Calculated properties

Compound & Symmetry & System & Functional & Result \\
\hline
6H-CdI₂ & P3m1, #156 & Se_I defect (site 3 of 6), 4.17% Se-doped & PBE+D3(BJ) & a-axis length 4.221 Å; cell parameter along the c axis 20.46 Å; average bond length at the dopant site (3 nearest neighbors) 2.718 Å; volumetric strain based on volume per atom -1.195 % \\
PdNiGeSi & Pmm2, #25 & Cu_Ni defect, 12.5% Cu-doped & DFT-PBEsol & a-axis length 3.294 Å; b 3.294 Å; cell parameter along the c axis 4.976 Å; average bond length at the dopant site (10 nearest neighbors) 2.645 Å; volumetric strain based on volume per atom 0.626 % \\